Calculated properties

Within DFT (r2SCAN), FeSi2 (Fm-3m) (+1% biaxial strain in the (111) plane, other dimensions held) is found to have a mean distance to the nearest neighbour of 2.327 Å, a shortest distance from Fe to its first shell of neighbours of 2.327 Å and a longest distance from Fe to its first shell of neighbours of 2.330 Å.
A-type Gd₂O₃ (sheared by +3.38% between the [11̄00] and [0001] axes) was studied in DFT (PBEsol), where its mean distance to the nearest neighbour equals 2.291 Å, its shortest distance from Gd to its first shell of neighbours equals 2.226 Å and its longest distance from Gd to its first shell of neighbours equals 2.640 Å.
HfFe5 (F-43m) (+3.6% uniaxial strain along [110], other dimensions held) was studied in DFT (r2SCAN), where its mean distance to the nearest neighbour equals 2.558 Å, its shortest distance from Fe to its first shell of neighbours equals 2.417 Å and its longest distance from Fe to its first shell of neighbours equals 3.025 Å.
Mn3GaN (P-4m2) (on the lattice of Mn3AgN) was studied in DFT (PBEsol), where its mean distance to the nearest neighbour equals 2.075 Å and its mean distance from the Ga site to its 12 nearest neighbours equals 2.734 Å.
Within DFT (r2SCAN), La₂PtCuC (P4/mmm) (constrained to the La₂CoCuC lattice) is found to have a mean distance to the nearest neighbour of 2.423 Å and a mean distance from the Pt site to its 2 nearest neighbours of 1.799 Å.
Within DFT (r2SCAN), Hg₄ZnSe₂Te₃ (R3m) (-3% biaxial strain in (112̄0), no Poisson relaxation) is found to have a mean distance to the nearest neighbour of 2.656 Å, a shortest distance from Hg to its first shell of neighbours of 2.607 Å and a longest distance from Hg to its first shell of neighbours of 2.760 Å.
HfPdAgGa (F4̄3m) (constrained to the HfPdCuGa lattice) was studied in DFT (r2SCAN), where its mean distance to the nearest neighbour equals 2.716 Å and its mean distance from the Ag site to its 8 nearest neighbours equals 2.716 Å.
Within DFT (r2SCAN), TiO2(B) (C2/m) (+2.25% shear strain between [001] and [010]) is found to have a mean distance to the nearest neighbour of 1.850 Å, a shortest distance from Ti to its first shell of neighbours of 1.764 Å and a longest distance from Ti to its first shell of neighbours of 2.132 Å.
Sc₂ZnGeO₆ (R3) (sheared by +3.6% between the [112̄0] and [11̄00] axes) was studied in DFT (r2SCAN), where its mean distance to the nearest neighbour equals 1.944 Å, its shortest distance from Sc to its first shell of neighbours equals 2.045 Å and its longest distance from Sc to its first shell of neighbours equals 2.181 Å.
Within hybrid DFT (HSE06), RbBa₂SbO (P4/mmm) (constrained to the KBa₂SbO lattice) is found to have a mean distance to the nearest neighbour of 2.888 Å and a mean distance from the Rb site to its 2 nearest neighbours of 2.636 Å.
ZnPb₅Se₆ (C2/m) (constrained to the CdPb₅Se₆ lattice) was studied in DFT (r2SCAN), where its mean distance to the nearest neighbour equals 2.863 Å and its mean distance from the Zn site to its 6 nearest neighbours equals 2.792 Å.
Within DFT (r2SCAN), YTiB4 (P6/mmm) (on the lattice of YZrB4) is found to have a mean distance to the nearest neighbour of 2.118 Å and a mean distance from the Ti site to its 12 nearest neighbours of 2.471 Å.
Within DFT (r2SCAN), AgSn₂Te₃ (Immm) (+3% uniaxial deformation along [010], cell otherwise fixed) is found to have a mean distance to the nearest neighbour of 3.063 Å, a shortest distance from Ag to its first shell of neighbours of 3.018 Å and a longest distance from Ag to its first shell of neighbours of 3.171 Å.
B19 WIr (Pmma) (+1.5% biaxial strain in the (100) plane, other dimensions held) was studied in DFT (r2SCAN), where its mean distance to the nearest neighbour equals 2.734 Å, its shortest distance from Ir to its first shell of neighbours equals 2.734 Å and its longest distance from Ir to its first shell of neighbours equals 2.851 Å.
Rb₂GaScO₄ (P2/m) (constrained to the K₂GaScO₄ lattice) was studied in DFT (r2SCAN), where its mean distance to the nearest neighbour equals 2.217 Å and its mean distance from the Rb site to its 6 nearest neighbours equals 2.702 Å.
Within DFT (r2SCAN), TiNbMoSi (P4mm) (constrained to the TiNbMoGa lattice) is found to have a mean distance to the nearest neighbour of 2.749 Å and a mean distance from the Si site to its 14 nearest neighbours of 2.936 Å.
Within DFT (r2SCAN), Mg₄LaAg (P4/mmm) (constrained to the Mg₄ScAg lattice) is found to have a mean distance to the nearest neighbour of 2.946 Å and a mean distance from the La site to its 12 nearest neighbours of 3.351 Å.
Cd₃Zn₃S₅Se (P3m1) (constrained to the Mg₃Zn₃S₅Se lattice) was studied in DFT (r2SCAN), where its mean distance to the nearest neighbour equals 2.363 Å and its mean distance from the Cd site to its 4 nearest neighbours equals 2.477 Å.
La₂OTe₂ (Ibam) (constrained to the La₂OSe₂ lattice) was studied in hybrid DFT (HSE06), where its mean distance to the nearest neighbour equals 2.621 Å and its mean distance from the Te site to its 7 nearest neighbours equals 3.181 Å.
LiAlGe (F-43m) (on the lattice of LiAlSi) was studied in DFT (r2SCAN), where its mean distance to the nearest neighbour equals 2.559 Å and its mean distance from the Ge site to its 8 nearest neighbours equals 2.559 Å.
Within hybrid DFT (HSE06), B₅N₃PAs (Imm2) (sheared by +1.5% between the [001] and [100] axes) is found to have a mean distance to the nearest neighbour of 1.712 Å, a shortest distance from P to its first shell of neighbours of 1.844 Å and a longest distance from P to its first shell of neighbours of 1.887 Å.
Within DFT (r2SCAN), BaIn₂Ga₂ (I4/mmm) (+3.6% biaxial strain in (110), no Poisson relaxation) is found to have a mean distance to the nearest neighbour of 2.950 Å, a shortest distance from Ba to its first shell of neighbours of 3.634 Å and a longest distance from Ba to its first shell of neighbours of 3.809 Å.
Ca2AuMg (P4/mmm) (on the lattice of Ca2AuAg) was studied in DFT (r2SCAN), where its mean distance to the nearest neighbour equals 3.155 Å and its mean distance from the Mg site to its 8 nearest neighbours equals 3.155 Å.
Within DFT (r2SCAN), TiS (P-6m2) (+2.25% shear strain between [1-100] and [0001]) is found to have a mean distance to the nearest neighbour of 2.450 Å, a shortest distance from S to its first shell of neighbours of 2.450 Å and a longest distance from S to its first shell of neighbours of 2.505 Å.
Within DFT (r2SCAN), GaAlN2 (R-3m) (+2.25% uniaxial strain along [0001], other dimensions held) is found to have a mean distance to the nearest neighbour of 2.071 Å, a shortest distance from Al to its first shell of neighbours of 2.049 Å and a longest distance from Al to its first shell of neighbours of 2.061 Å.
YScF₆ (Fm3̄m) (constrained to the YGaF₆ lattice) was studied in hybrid DFT (HSE06), where its mean distance to the nearest neighbour equals 1.976 Å and its mean distance from the Sc site to its 6 nearest neighbours equals 1.958 Å.
MgZnO₂ (I4₁/amd) (-2.25% biaxial strain in (001), no Poisson relaxation) was studied in DFT (r2SCAN), where its mean distance to the nearest neighbour equals 2.067 Å, its shortest distance from O to its first shell of neighbours equals 2.067 Å and its longest distance from O to its first shell of neighbours equals 2.179 Å.
Within hybrid DFT (HSE06), Ti2Ge5C7 (R3m) (on the lattice of Ti2Si5C7) is found to have a mean distance to the nearest neighbour of 1.919 Å and a mean distance from the Ge site to its 4 nearest neighbours of 1.918 Å.
Ca₂AgCd (Fm3̄m) (constrained to the Ca₂AgIn lattice) was studied in DFT (r2SCAN), where its mean distance to the nearest neighbour equals 3.265 Å and its mean distance from the Cd site to its 8 nearest neighbours equals 3.265 Å.
Within DFT (r2SCAN), 9R-BaRuO₃ (R3̄m) (-3.6% uniaxial deformation along [112̄0], cell otherwise fixed) is found to have a mean distance to the nearest neighbour of 2.134 Å, a shortest distance from Ru to its first shell of neighbours of 1.945 Å and a longest distance from Ru to its first shell of neighbours of 2.005 Å.
Within hybrid DFT (HSE06), Cu2SnSiO6 (Pmm2) (+0.75% shear strain between [100] and [010]) (remark: not the ground state) is found to have a mean distance to the nearest neighbour of 1.817 Å, a shortest distance from Si to its first shell of neighbours of 1.623 Å and a longest distance from Si to its first shell of neighbours of 1.682 Å.
Cd3HgSb4As4 (R3m) (+4.5% biaxial strain in the (0001) plane, other dimensions held) was studied in DFT (r2SCAN), where its mean distance to the nearest neighbour equals 2.875 Å, its shortest distance from Cd to its first shell of neighbours equals 3.024 Å and its longest distance from Cd to its first shell of neighbours equals 3.365 Å.